Within rev-vdW-DF2, substitutional Sb at the Zr site 4.6 Å below the Si-terminated ZrSi2(021) surface (axes c < a < b) (remark: this method missed its lab check on pure metals; metastable, as a structure with a displaced host atom lies lower) is found to have an E_subst for Sb replacing Zr, with μ(Sb) = E(SbH3, gas) − (3/2)E(H2, gas) and μ(Zr) = E(solid Zr) per atom of 3.38 eV.

Within PBE0-D3(BJ) on r2SCAN+rVV10 geometries, the reaction Si-H + HCl → Si-Cl + H2 of one molecule with one Si-H bond in hydrogenated amorphous silicon carbonitride (a-SiCN:H, 39 at.% H, Si36N22C28H54 cell) (at one 1.49 Å bond picked as typical, with the attacked Si bonded to 1 H, 2 N and 1 C, and the leaving H to 1 Si) (remark: not checked against measurements; the glass is a bond-switching model) is found to have a ΔE(free molecule + empty glass → pre-reaction complex) of -0.34 eV.

Within HSE06 on r2SCAN geometries, an O atom (bonded to 1 Ga and 3 Zn at 1.86 to 2.14 Å) in a-GaZnO (Ga:Zn = 5:1) (defect-free, quenched sample 2) (remark: such values missed their lab check; a learned potential made the glass) is found to have a C_Q (e²qQ/h) of ¹⁷O of 2.53 MHz.

Within LC-ωPBE-D3(BJ)/SMD//B3LYP-D4, the splitting of Si(OSiH3)2F-OSiH3 (SiO2 model cluster) at the Si–O bond by H2O2 (its O–O bond remaining unbroken) under aqueous conditions (3 further explicit waters, etchant at 1 mol/L, an alternative to the lowest path found, associative path) (remark: this method missed its lab check) is found to have an activation free energy at 25 °C (largest rise from the reactants or any earlier minimum) of 90.5 kJ/mol.

Within CCSD(T)//PBE0-D3(BJ), the gas-phase reaction InEt → InH + C2H4 (remark: not checked against measurements) is found to have a reaction enthalpy at 298 K of 99.9 kJ/mol.

the gas-phase protolysis RuCp2 + HI → RuCpI + CpH was studied in PW6B95-D3(BJ)//ωB97X-D3(BJ) (remark: the same calculation in ωB97M-V missed its lab check on transition metals' reaction enthalpies), where its enthalpy of reaction at 298 K equals 173.1 kJ/mol.

N-substituted tetragonal MoSi2(112) (Si-terminated, one Si → N, site depth 4.4 Å) (N relaxes off the site) was studied in BEEF-vdW on rescaled rev-vdW-DF2 geometries (remark: the same calculation in rev-vdW-DF2 missed its lab check on pure metals), where its E_subst for N replacing Si, with μ(N) = E(NH3, gas) − (3/2)E(H2, gas) and μ(Si) = E(solid Si) per atom equals 4.11 eV.

Within r2SCAN+rVV10//rev-vdW-DF2, the reaction Ti(CH3CH(CH3)O)2* → Ti(CH3CH(CH3)O)(CH3C(CH3)O)* + H* on Al-terminated Al3Ti(110) (remark: this method puts whole depositions too far uphill; may include the slab's own magnetism; the program warned about an electronic state) is found to have a surface reaction energy ΔE, each adsorbate in its own cell of 0.74 eV.

A C atom (in C7H19HfN2O; bonded to 3 H and O) of the adsorbed product of the step O-Hf(NEtMe)3* + MeOH → O-Hf(NEtMe)2(OMe)* + HNEtMe (earlier: Hf(NEtMe)4 binds at O-H and loses NEtMe as HNEtMe) on α-cristobalite SiO2(101) surface with 4.9 single silanol groups per nm² (coverage 0.61 per nm²) was studied in HSE06 ΔSCF on r2SCAN+rVV10 geometries (remark: its lab check passed, but had no case like this; the product may have lower forms), where its C 1s XPS binding energy referred to the vacuum level of the surface before adsorption and calibrated to a single measured peak equals 291.66 eV.

Within scalar-relativistic r2SCAN, an isolated pair of neutral Cd and Ba atoms (lowest electronic state found, spin-unrestricted) is found to have a twice the total spin projection (2S_z) at 0.35 Å of 2, a twice the total spin projection (2S_z) at 0.4 Å of 2, a twice the total spin projection (2S_z) at 0.45 Å of 2, a twice the total spin projection (2S_z) at 0.5 Å of 2, a twice the total spin projection (2S_z) at 0.7 Å of 0.00 and a twice the total spin projection (2S_z) at 0.8 Å of 4.

the cyclo[CH(Si)CHCHCHCH] ring adsorbed on Si-terminated PtSi(011) (b < a < c setting) was studied in RPBE//rev-vdW-DF2 (remark: the same calculation in rev-vdW-DF2 missed its lab check), where its formation energy referenced to gas-phase SiH4, CH4 and H2 equals 6.19 eV.

Within DFT (r2SCAN), an O atom (bonded to 1 In and 3 Zn at 1.90 to 2.15 Å) in a-InZnO (In:Zn = 1:2) (defect-free, quenched sample 1) (remark: such values missed their lab check; a learned potential made the glass) is found to have a C_Q (e²qQ/h) of ¹⁷O of -2.68 MHz and a quadrupolar asymmetry parameter ηQ of 0.61.